Simulation summary

When B on Al's site next to O on N's site in wurtzite AlN (P63mc) (charge 0, spin 1/2, about Cs symmetry, nucleus: Al with 4 N at 1.88 to 1.94 Å, 3.25 Å from the atom with the most spin) is calculated with PBEsol on HSE06 geometries (remark: the isotropic part lacks core polarization), the a_iso(²⁷Al) is 85.1 MHz and the ²⁷Al anisotropic hyperfine constant b (A∥ = a + 2b) is 3.09 MHz.
When Ga on Al's site next to Mg on Al's site in alpha-Al2O3 (R-3c) (charge 0, spin 1/2, about C1 symmetry, nucleus: Al with 6 O at 1.83 to 2.01 Å, 1.84 Å from the atom with the most spin) is calculated with r2SCAN on HSE06 geometries (remark: the isotropic part lacks core polarization), the a_iso(²⁷Al) is -21.7 MHz and the ²⁷Al anisotropic hyperfine constant b (A∥ = a + 2b) is 0.71 MHz.
When an Al dopant on a Zr site adjacent to a Ga dopant on a Hf site in ZrHfO4 (Pc) (polar orthorhombic phase, Hf and Zr in alternate (001) planes, charge -1, spin 1/2, about C1 symmetry, nucleus: Al with 6 O at 1.92 to 2.00 Å, part of the defect, 1.95 Å from the atom with the most spin) is calculated with HSE06 (remark: this charge is never the stable one; the isotropic part lacks core polarization), the a_iso(²⁷Al) is -24.5 MHz and the ²⁷Al anisotropic hyperfine constant b (A∥ = a + 2b) is 1.04 MHz.